Simulation summary

RPA, on RPBE's structures predicts that orthorhombic AlHf₃(001) surface (space group Cmcm) has an adsorption energy of CO in the random phase approximation of -3.37 eV.

RPA, on RPBE's structures gives cubic Rh₂Ge(111) surface (space group Fm3̄m) (sites: 2) an adsorption energy of CO in the random phase approximation of -1.35 eV.

RPA, on RPBE's structures predicts that the (001) surface of Sm2Ru5Ga9 (space group I4/mmm) has an adsorption energy of CO in the random phase approximation of -2.42 eV.

RPA, on RPBE's structures gives trigonal Rh₃Mg₂Ce(112̄0) surface (space group P3̄m1) an adsorption energy of CO in the random phase approximation of -2.01 eV.

RPA, on RPBE's structures gives rhombohedral Al₃NiHf₂(022̄1) surface (space group R3̄m) an adsorption energy of CO in the random phase approximation of -1.56 eV.

RPA, on RPBE's structures gives cubic CdAg₂Pm(110) surface (space group Fm3̄m) an adsorption energy of CO in the random phase approximation of -0.88 eV.

the study of adsorption in the RPA (on RPBE's orbitals and r2SCAN's structures) gives the (001) surface of SmHfF7 (space group P21) (sites: 1) an adsorption energy of CO in the random phase approximation of -0.34 eV.

RPA, on RPBE's structures gives orthorhombic GaIrMg(101) surface (space group I2₁2₁2₁) an adsorption energy of CO in the random phase approximation of -1.31 eV.